Computed values

Zr2InN(0001) [P63/mmc]/ZnSe2(110) [Pa-3] | r2SCAN+rVV10 (remark: this method failed a lab check: work of separation) | work of separation 3.53 J/m²